Calculated properties

At the r2SCAN meta-GGA level, a Ga atom (with a share of the trapped electrons; neighbours O at 1.85, 1.98, 2.02 and 2.20 Å; nearest metal In at 2.74 Å; 1.72 Å from the defect) at an O vacancy (charge 0; the missing O was bonded to 1 In, 2 Ga and 1 Zn; nearest metals In at 1.2 Å, Ga at 1.7 Å, Ga at 2.3 Å, Zn at 2.6 Å and In at 3.6 Å) in melt-quenched amorphous InGaZnO<sub>4</sub> (quench rate 270 K/ps) (remark: not checked against measurements; a learned potential made the glass; with the core hole its sign may differ) shows an initial-state Ga 1s core-level shift (CLS) from the mean Ga binding energy in the defect-free film of 0.21 eV and a defect-induced initial-state shift in the Ga 1s binding energy of the same atom of 0.30 eV.